Compound  Space group  Case  Functional  Result  observed
Zn2STe  R3m, #160  uniaxial strain ε = -0.5% along [0001]  PBE+U  average electron effective mass 0.14 m0  -
WSiN2  P3m1, #156  -  DFT-r2SCAN  D(E) averaged from about 0.2 eV below to about 0.2 eV above E_F 0.081 states/eV per atom  -
NaAg2Sb  Fm-3m, #225  -  HSEsol  theoretical electronic band gap 0.0 eV  -
zinc-blende ZnSe  F-43m, #216  -  DFT-HSE06  theoretical electronic band gap 2.5 eV  band gap = 2.58 eV (sphalerite, at Γ)